First-principles data

Compound, Symmetry, Case, Functional, Remark, Result
trigonal niobium hemicarbide(10-10), "P-3m1, #164", 5.4 Å film, r²SCAN, -, density of states within about 0.2 eV of the Fermi level 0.950 states/eV per atom
double perovskite NaLa2RuO6, -, "Sr_La, 1 in 8", GGA-PBEsol, not the ground state, computed widest gap near the Fermi level 0.259 eV; computed gap between filled and empty levels 0.000 eV
tetragonal CaLa4Au5(101), "P4/mmm, #123", 10.8 Å film, r²SCAN, -, surface energy 1.01 J/m²
tetragonal Sr3BiS4, "I4/mmm, #139", "V_S^{0} (next to 1 Bi and 5 Sr), 32-atom cell, from the pure elements", r²SCAN, doubtful, defect formation energy 2.59 eV
hexagonal Ba3AlN3, "P6_3/m, #176", "In_Al, 1 in 6", DD-r2SCANH, -, computed widest gap near the Fermi level 1.381 eV; computed gap between filled and empty levels 1.381 eV
tetragonal TiNi2Al5(100), "I4/mmm, #139", 9.8 Å film, DFT-LDA, -, density of states within about 0.2 eV of the Fermi level 0.489 states/eV per atom
tetragonal GdSnO, "P4/nmm, #129", "V_O^{0}, 24-atom cell, from the pure elements", MACE-MPA-0 (machine-learned potential), -, defect formation energy 6.52 eV
In2Al3PSb4, Imm2, "neutral Al vacancy (site 2 of 3), 50-atom cell, from the pure elements", r²SCAN, -, defect formation energy 3.20 eV